Computed values

Calculations on an As_N-P_N pair in wurtzite gallium nitride (P6₃mc, #186) (charge +1, spin 1/2, about C1 symmetry, nucleus: Ga with 3 N at 1.92 to 1.93 Å and 1 As at 2.29 Å, 2.29 Å from the atom with the most spin, the higher in isotropic coupling's size of 2 such) with r2SCAN on HSE06 geometries (remark: the isotropic part lacks core polarization; in a test radical the isotropic part was over 25% off the all-electron value) yield an isotropic hyperfine parameter a(⁶⁹Ga) of -31.5 MHz and a dipolar hyperfine coupling T(⁶⁹Ga) (A∥ = A_iso + 2T) of -1.58 MHz.